Computed values

clean W(110), reaction HfCl4 → HfCl3* + Cl* at a full inhibitor layer of methanethiol (bound by MeSH → CH3S* + ½ H2; 8.1 per nm²), 1.48 nm² surface unit cell, gas-phase pressure of 10 Pa by transition-state theory on optB88-vdW//r2SCAN+rVV10 (remark: not checked against measurements; a product has no bond to the surface, and might desorb; other bonds change too; the inhibitors move aside, over an unknown barrier; the product can fall back, so it assumes a further step that takes 1 s; with estimated vibrations) -> lg(r_net / s⁻¹) per site, competing pathways excluded, T = 150 °C -5.2, lg(r_net / s⁻¹) per site, competing pathways excluded, T = 250 °C -6.9, lg(r_net / s⁻¹) per site, competing pathways excluded, T = 350 °C -8.0
ferroelectric Pca21-phase HfO2 with uncompensated V_O (1.56% of O sites), (001) film at +2% biaxial strain, Hf32O63 cell, uniform polarization reversal with oxygen crossing the cation planes, through Pbcm by HSE06 on r2SCAN+rVV10 geometries (remark: not checked against measurements) -> ΔEsw (switching barrier) 196.8 meV per formula unit
amorphous Ga-Zn mixed oxide with a molar Ga-to-Zn ratio of 1:1, Zn atom (neighbours O at 1.92, 1.96, 1.98 and 2.01 Å; nearest metal Zn at 2.92 Å; 4.99 Å from the defect) at an O vacancy (charge +1; the missing O was bonded to 2 Ga and 1 Zn; nearest metals Ga at 1.9 Å, Ga at 1.9 Å, Ga at 3.5 Å, Ga at 3.6 Å and Zn at 3.6 Å) by HSE06 on r2SCAN geometries (remark: a learned potential made the glass; the structure isn't a minimum in HSE06; this form is never the stable one in HSE06) -> s contribution to the local spin moment in the PAW sphere 0.002 electrons, p-electron spin moment of the atom within its PAW sphere 0.003 electrons, nd↑ − nd↓ in the atom's PAW sphere 0.003 electrons
amorphous mixed oxide of indium, gallium and zinc in the atomic proportions 2:1:1, In atom (bonded to 6 O; 3.24 Å from the defect) at interstitial H (charge +1; as a hydroxyl; nearest metals Zn at 2.5 Å, In at 2.5 Å, In at 2.6 Å, Ga at 2.7 Å and In at 3.1 Å) by r2SCAN (remark: such values missed their lab check, which had only other elements; a learned potential made the glass; the sign means little, as η is near 1) -> ¹¹⁵In NQCC (C_Q) 106 MHz, quadrupole asymmetry parameter η 0.98
Pca2₁ Hf0.5Zr0.5O2 with 3.12% Mg on cation sites, compensated by vacancies on 1.56% of O sites, -1% biaxially strained (001) film, disorder represented by a single Zr16Hf15MgO63 SQS, concerted polarization flip, polar and spacer layers exchanging roles by r2SCAN+rVV10 -> average relative displacement of anions and cations on polarization reversal 0.561 Å, path-averaged effective charge of an anion -2.00 e
wurtzite-type Al0.67Sc0.33N substituted with magnesium on 12.5% of the cation sites and compensating nitrogen vacancies on 4.17% of the nitrogen sites, unstressed, disorder represented by a single Al26Sc16Mg6N46 quasirandom cell by PBEsol (remark: the same calculation in HSE06 missed its lab check) -> theoretical bandgap energy (counting any defect levels) 1.28 eV
amorphous In-Ga-Zn oxide (In:Ga:Zn = 4:2:3), In atom (bonded to 5 O at 2.03 to 2.25 Å), defect-free, quenched sample 6 by r2SCAN with semicore states (remark: such values missed their lab check, which had only other elements; a learned potential made the glass) -> ¹¹⁵In NQCC (C_Q) -236 MHz
Pca2₁ ZrO2 with 6.25% Sc on cation sites, compensated by vacancies on 1.56% of O sites, (001) film, -1% biaxial strain, Zr30Sc2O63 SQS cell, homogeneous polarization switching via the tetragonal phase by HSE06 on r2SCAN+rVV10 geometries (remark: not checked against measurements) -> ΔEsw (switching barrier) 30.7 meV per formula unit
H_i in a-Ga2O3, Fermi level at the conduction band edge, relative to ½H2 by DD-PBE0 (remark: a learned potential made the glass; the activation energy is too high, to judge by measurements) -> spread (σ) between samples of the lowest formation energy plus long-range migration barrier, charge +1 0.09 eV
amorphous In-Ga-Zn oxide (In:Ga:Zn = 5:1:6), In atom (neighbours O at 2.12, 2.14, 2.16, 2.16 and 2.22 Å; nearest metal Zn at 3.05 Å; 2.89 Å from the defect) at interstitial H (charge +1; as a hydroxyl; nearest metals Zn at 2.6 Å, Ga at 2.7 Å, Zn at 2.8 Å, Zn at 2.8 Å and In at 2.9 Å) by LAK on r2SCAN geometries (remark: such values missed their lab check, which had only other elements; a learned potential made the glass) -> ¹¹⁵In NQCC (C_Q) 244 MHz, quadrupole asymmetry parameter η 0.70
−3.0% biaxially strained Si(001)-2×1 with H termination, neutral Pb atom on Si's site, simulation box cross-sectional area: 2.22 nm2 by r2SCAN+rVV10 -> change in the cell's outward dipole (with Pb in the top atomic layer, from the slab with Pb in the ninth atomic layer) -0.02 e Å, change in the cell's outward dipole (with Pb in the second atomic layer, from the slab with Pb in the ninth atomic layer) 0.01 e Å, change in the cell's outward dipole (with Pb in the third atomic layer (between the dimer rows), from the slab with Pb in the ninth atomic layer) -0.02 e Å, change in the cell's outward dipole (with Pb in the third atomic layer (under a dimer row), from the slab with Pb in the ninth atomic layer) -0.03 e Å, change in the cell's outward dipole (with Pb in the fourth atomic layer (between the dimer rows), from the slab with Pb in the ninth atomic layer) -0.02 e Å, change in the cell's outward dipole (with Pb in the fourth atomic layer (under a dimer row), from the slab with Pb in the ninth atomic layer) -0.03 e Å
clean (110)-oriented RuAl surface, C atom (bonded to H, 2 C and Ru; one of 3 alike) of intact adsorbed (2,4-dimethylpentadienyl)(ethylcyclopentadienyl)ruthenium, surface coverage 1.00 nm⁻² by PBEsol ΔSCF on r2SCAN+rVV10 geometries (remark: not checked against measurements; partly dissociated, with a bond stretched by over 18%) -> core-level C 1s binding-energy shift (relative to C bonded to H, 2 C and Ru in gaseous Ru(EtCp)(dmpd), 1.43, 1.43 and 2.20 Å from its heavy neighbours, after adding the adsorbate-free surface's work function) -1.07 eV
bare Ru(0001), bis(ethylcyclopentadienyl)ruthenium adsorbed on a full inhibitor layer of ethanethiol (bound by EtSH → C2H5S* + ½ H2; 6.3 per nm²), 1.57 nm² cell by r2SCAN+rVV10 (remark: not checked against measurements) -> molecular adsorption energy (negative if bound) -0.71 eV
gaseous CClBr⁻, doublet, anion of: bromochloromethylene by ωB97X-D3(BJ) -> interatomic distance d(C-Cl) 1.839 Å, interatomic distance d(C-Br) 2.056 Å, angle Br-C-Cl 104 degrees
reaction Hhfac* → hfac* + H* on Al-terminated θ-CuAl2(001), Hhfac: hexafluoroacetylacetone (enol), hfac: hexafluoroacetylacetonate by harmonic transition-state theory on r2SCAN+rVV10//rev-vdW-DF2 (remark: the same calculation in rev-vdW-DF2 missed its lab check on barriers) -> lg(k_fwd/s⁻¹) at 200 °C 7.3, lg(k_fwd/s⁻¹) at 300 °C 8.4, lg(k_fwd/s⁻¹) at 400 °C 9.1, log10 of the reaction probability per incident gas molecule at 300 °C 0.0
amorphous Al2O3 with 7.2×10¹⁴ OH/cm², reaction PH2(tBu) → C4H10P* + H* (by P-H scission, with the H going to the surface's O; PH2(tBu) = (tert-butyl)phosphine), 1.11 nm² of surface per supercell by r2SCAN+rVV10 (remark: not checked against measurements; one patch of a glass that a learned potential made; the slab has a lower form) -> reaction energy from the separated reactants to the adsorbed products 0.22 eV
AlAs (aluminum arsenide), Si_As, defects of charge -1 at 1 × 10²⁰ cm⁻³, no scattering by free electrons or holes by PBEsol (partly with r2SCAN force constants) + T-matrix and Boltzmann transport (remark: the same calculation in r2SCAN missed its lab check on dopants that give free carriers; the defect's scattering is probably a little low) -> lattice thermal conductivity κL at room temperature including only the force-constant perturbation of the defect 61.0 W/m·K
surface step C2H5* + O* → CH3CH* + OH* on the (110) face of molybdenum by r2SCAN+rVV10//rev-vdW-DF2 (remark: not checked against measurements) -> surface reaction energy ΔE, each adsorbate in its own cell 0.79 eV
(101) surface of α-cristobalite SiO2 with a single-silanol density of 4.9 nm⁻², C atom (bonded to 3 H and O; one of 4 alike) of intact adsorbed Hf(OMe)4, surface coverage 0.61 nm⁻² by r2SCAN+rVV10 -> length of the shortest carbon–hydrogen bond 1.09 Å, largest bond length d(C–H) 1.10 Å, interatomic distance between bonded C and O atoms 1.42 Å, height along the surface normal, measured from the adsorbate-free slab's topmost heavy atom 1.3 Å
HBr/wz-ZnO(10-10) adsorption system (8.9 molecules nm⁻², initially bare surface), periodic surface cell, 1.34 nm² in area by r2SCAN+rVV10 (remark: a rebuilt layer, which a real surface needn't reach) -> ⟨Q_Bader⟩ for added Br bound to 1 Zn, the highest of which is more than 0.6 Å above it -0.59 e, average Br-Zn bond length for added Br bonded to 1 Zn (at least one of them more than 0.6 Å above the Br) 2.368 Å
aluminum–tellurium neutral-atom pair in isolation, lowest state identified, atoms colliding head-on, vs. initial relative kinetic energy by scalar-relativistic ωB97M-V (remark: not checked against measurements) -> apsis of the collision at 1 eV 1.841 Å, apsis of the collision at 3 eV 1.759 Å, apsis of the collision at 10 eV 1.585 Å, apsis of the collision at 30 eV 1.340 Å, apsis of the collision at 100 eV 1.033 Å, apsis of the collision at 300 eV 0.790 Å
C14 Os2Sc, r2SCAN-relaxed structure by PBEsol -> resistivity–mean free path product for transport along a, constant-λ approximation 16.8 ×10⁻¹⁶ Ω m², resistivity–mean free path product for transport along c, constant-λ approximation 5.98 ×10⁻¹⁶ Ω m², ρ×λ figure of merit (constant mean free path, from the isotropic average of the conductivity tensor) 10.5 ×10⁻¹⁶ Ω m²
amorphous In-Ga mixed oxide with a molar In-to-Ga ratio of 1:1, O atom (bonded to 3 In and 1 Ga; 3.41 Å from the defect) at interstitial H (charge -1; as a hydroxyl; nearest metals In at 2.7 Å, In at 2.7 Å, Ga at 2.9 Å, In at 3.0 Å and In at 3.0 Å) by LAK on r2SCAN geometries (remark: such values missed their lab check; a learned potential made the glass; metals trap two of the electrons, and in HSE06 such forms are almost never as stable as charge +1) -> oxygen-17 quadrupolar coupling C_Q -1.64 MHz
clean (100) surface of silicon with buckled dimers in a p(2×2) arrangement, one impact of a neutral 35 eV Ar atom, impact along the surface normal, target point offset 0.1 Å from the highest Si, initial lateral distances 0.10 Å to top Si and 1.82 Å to subsurface Si (1.4 Å deep), substrate temperature 0 K, at the time of maximum force on the incident particle by r2SCAN+rVV10 on r2SCAN geometries (remark: not checked against measurements; one trajectory, not a mean) -> E_pot relative to the resting slab plus the isolated projectile 13.63 eV